{"compound": "monoclinic hafnium oxide", "system": "N-Nb pair (Nᵢ–Nb_Hf)", "method": "PBE0", "remark": "Nb_Hf–N_i can rearrange into a lower defect; N_i(-3) can rearrange into a lower defect; the host may rearrange around N_i(-3); N_i can rearrange into a lower defect", "binding energy (positive if they attract) (Nb_Hf(-1) + N_i(-3) → Nb_Hf–N_i(-4)) [eV]": -0.18}
{"compound": "baddeleyite (zirconia)", "system": "vacancy-Ge pair (Va_Zr–Ge_Zr)", "method": "HSE", "remark": "Ge_Zr–v_Zr(-4) may not be converged; v_Zr can rearrange into a lower defect", "binding energy (positive if they attract) (Ge_Zr(0) + v_Zr(-4) → Ge_Zr–v_Zr(-4)) [eV]": 0.58}